Computed values

1. SnRuMn3Sb3 in C2/c: r²SCAN ΔHf -0.16 eV/atom